{"formula": "decomposition of SiCl2I* into SiCl2* and I* over the Mo/Si-terminated (110) facet of MoSi2 in its tetragonal phase", "xc": "rev-vdW-DF2", "Si-I bond length in the transition state (breaking bond) [angstrom]": 3.62, "TS imaginary mode frequency with a frozen slab (absolute value) [cm⁻¹]": 3, "net QTAIM charge on the adsorbate in the transition state [e]": -0.50, "ZPVE correction to the forward barrier height [eV]": 0.00}
{"formula": "the reaction SiH2I2* → SiH2I* + I* on Si-terminated tetragonal WSi2(112)", "xc": "rev-vdW-DF2", "Si-I bond length in the transition state (breaking bond) [angstrom]": 2.55, "TS imaginary mode frequency with a frozen slab (absolute value) [cm⁻¹]": 106, "net QTAIM charge on the adsorbate in the transition state [e]": -0.04, "ZPVE correction to the forward barrier height [eV]": -0.04}
{"formula": "SiIOCH(CH2N(CH3)2)(CH3)* → SiOCH(CH2N(CH3)2)(CH3)* + I* on the Ni/Si-terminated NiSi(111) surface", "xc": "rev-vdW-DF2", "Si-I bond length in the transition state (breaking bond) [angstrom]": 2.80, "TS imaginary mode frequency with a frozen slab (absolute value) [cm⁻¹]": 26, "net QTAIM charge on the adsorbate in the transition state [e]": -0.23, "ZPVE correction to the forward barrier height [eV]": -0.01}
{"formula": "SiF2I* → SiF2* + I* on the Si-terminated CoSi2(111) surface", "xc": "rev-vdW-DF2", "Si-I bond length in the transition state (breaking bond) [angstrom]": 2.72, "TS imaginary mode frequency with a frozen slab (absolute value) [cm⁻¹]": 21, "net QTAIM charge on the adsorbate in the transition state [e]": -0.08, "ZPVE correction to the forward barrier height [eV]": -0.01}
{"formula": "the reaction SiI3CH3* → SiI2CH3* + I* on Si-terminated C49-TiSi2(021) (axes a < c < b)", "xc": "rev-vdW-DF2", "Si-I bond length in the transition state (breaking bond) [angstrom]": 2.75, "TS imaginary mode frequency with a frozen slab (absolute value) [cm⁻¹]": 43, "net QTAIM charge on the adsorbate in the transition state [e]": -0.26, "ZPVE correction to the forward barrier height [eV]": -0.01}
{"formula": "elementary step cyclo[CH(SiI2)CHCHCHCH]* → cyclo[CH(SiI)CHCHCHCH]* + I* over Si-terminated PtSi(011) (lattice parameters b < a < c)", "xc": "rev-vdW-DF2", "Si-I bond length in the transition state (breaking bond) [angstrom]": 3.03, "TS imaginary mode frequency with a frozen slab (absolute value) [cm⁻¹]": 59, "net QTAIM charge on the adsorbate in the transition state [e]": -0.96, "ZPVE correction to the forward barrier height [eV]": -0.03}
{"formula": "decomposition SiF2I* → SiF2* + I* over MnP-structured RhSi (011), Si termination, axes b < a < c", "xc": "rev-vdW-DF2", "remark": "the saddle has no imaginary mode on a rigid slab", "Si-I bond length in the transition state (breaking bond) [angstrom]": 2.81, "net QTAIM charge on the adsorbate in the transition state [e]": -0.04, "ZPVE correction to the forward barrier height [eV]": -0.01}
{"formula": "the reaction SiH2I* → SiH2* + I* on Ni-terminated δ-Ni2Si(100) (axes b < a < c)", "xc": "rev-vdW-DF2", "Si-I bond length in the transition state (breaking bond) [angstrom]": 3.85, "TS imaginary mode frequency with a frozen slab (absolute value) [cm⁻¹]": 54, "net QTAIM charge on the adsorbate in the transition state [e]": 0.00, "ZPVE correction to the forward barrier height [eV]": -0.04}